DFT results

Formula & Symmetry & Case & Theory & Remark & Result \\
\hline
ZrSn2S2Se4 & P3m1 & +2.4% uniaxial strain along [0001], other dimensions held & DFT-LDA & - & strain energy E$_s$ 0.978 meV atom⁻¹; uniaxial stress (+ tensile, − compressive) 0.740 GPa \\
ordered BaYAgS$_2$Te$_{0.5}$Se$_{0.5}$ & #38 & - & r2SCAN meta-GGA & - & calculated density 5.110 g cm⁻³; nearest-neighbor distance averaged over all atoms 2.717 angstrom; a-axis lattice constant 10.89 angstrom; cell length b 4.172 angstrom; lattice parameter c 14.35 angstrom; average nearest-neighbor distance around Se (CN = 6) 2.940 angstrom \\
ordered Ga$_{0.375}$Al$_{0.625}$As & #160 & - & HSE06 hybrid DFT & - & theoretical bandgap 1.89 eV \\
Nb1 Pd6 Sn1 & #123 & - & rMS-RPBEl & - & density of states within about 0.2 eV of the Fermi energy 0.531 states/eV per atom \\
Br1 Cl1 H2 Na4 O2 & #6 & - & OFR2 & - & conduction-band effective mass 0.39 m_0 \\
L10 AuCu & - & +2% [110] uniaxial strain, lateral dimensions fixed & HSE06 hybrid DFT & - & density of states within about 0.2 eV of the Fermi energy 0.233 states/eV per atom; average v$_F$ 11.23 10⁵ m/s; strain energy E$_s$ 3.740 meV atom⁻¹; uniaxial stress (+ tensile, − compressive) 3.900 GPa \\
Ge2 O6 Ti1 & #162 & - & SevenNet-0 (machine-learned potential) & - & cell volume per atom 9.9 A^3/atom \\
Ge2 Mg1 S2 Se1 & #71 & - & HSE06 hybrid DFT & - & formation energy -0.55 eV per atom \\
Ba5 Ga1 & #123 & - & r2SCAN meta-GGA & - & cell volume per atom 54.7 A^3/atom \\
Cs1 F6 Rb1 Se1 & #156 & - & OFR2 & - & conduction-band effective mass 1.73 m_0 \\
Li3PSe4 & P-43m & - & HSE06 hybrid DFT & without LO-TO splitting & highest optical phonon frequency at Γ 479 1/cm \\
ordered Hg$_{0.75}$Zn$_{0.25}$Se$_{0.25}$S$_{0.5}$Te$_{0.25}$ & #8 & - & DFT (PBEsol) & - & frequency of the highest optical mode at Γ in the computed cell 274.5 1/cm; enthalpy of mixing ΔH$_{mix}$ from the R3m end members Hg$_3$ZnS$_3$Te and Hg$_3$ZnSe$_3$Te 2.393 meV atom⁻¹ \\